Compound  System  Method  Remark  Result
bare ruthenium(0001)  dicarbonyl(cyclopentadienyl)(ethyl)ruthenium adsorbed on a full inhibitor layer of bis(dimethylamino)dimethylsilane (bound by SiMe2(NMe2)2 → SiC6H17N2* + ½ H2; 1.9 per nm²), A = 1.57 nm² per cell  r2SCAN+rVV10  -  smallest separation between an H atom of the molecule and an N atom of an inhibitor 2.56 Å; Δz of the precursor's Ru from the undisturbed layer's top heavy atom, positive above it 1.5 Å; net molecular charge in the adsorbed state (Bader partitioning) -0.02 e
a-TiO2 (4.1 OH/nm²)  bis(ethylcyclopentadienyl)ruthenium adsorbed on a full inhibitor layer of bis(dimethylamino)dimethylsilane (bound by SiMe2(NMe2)2 + H* → SiC4H12N* + C2H7N; 2.0 per nm²), A = 1.46 nm² per cell  r2SCAN+rVV10  one patch of a glass that a learned potential made  smallest separation between an H atom of the molecule and an N atom of an inhibitor 2.47 Å; Δz of the precursor's Ru from the undisturbed layer's top heavy atom, positive above it 0.9 Å; net molecular charge in the adsorbed state (Bader partitioning) 0.00 e
bare copper(111)  (cyclopentadienyl)tris(dimethylamido)hafnium adsorbed on a full inhibitor layer of pyrrole (bound by pyrrole → C4H4N* + ½ H2; 4.0 per nm²), A = 1.48 nm² per cell  r2SCAN+rVV10  -  smallest separation between an H atom of the molecule and an N atom of an inhibitor 2.60 Å; Δz of the precursor's Hf from the undisturbed layer's top heavy atom, positive above it 2.6 Å; net molecular charge in the adsorbed state (Bader partitioning) 0.09 e
bare TiN(100)  bis(ethylcyclopentadienyl)ruthenium adsorbed on a full inhibitor layer of 1,2,4-triazole (bound by triazole → C2H2N3* + ½ H2; 5.6 per nm²), 1.78 nm² cell  r2SCAN+rVV10  -  smallest separation between an H atom of the molecule and an N atom of an inhibitor 2.35 Å; Δz of the precursor's Ru from the undisturbed layer's top heavy atom, positive above it 3.9 Å; net molecular charge in the adsorbed state (Bader partitioning) 0.30 e
amorphous Si3N4 with 4.3 NH2 and 4.3 NH per nm²  bis(ethylcyclopentadienyl)ruthenium adsorbed on a full inhibitor layer of 1,2,4-triazole (bound by triazole + NH2* → C2H2N3* + NH3; 3.4 per nm²), 1.16 nm² cell  r2SCAN+rVV10  one patch of a glass that a learned potential made; the slab has a lower form  smallest separation between an H atom of the molecule and an N atom of an inhibitor 2.34 Å; Δz of the precursor's Ru from the undisturbed layer's top heavy atom, positive above it 2.1 Å; net molecular charge in the adsorbed state (Bader partitioning) 0.00 e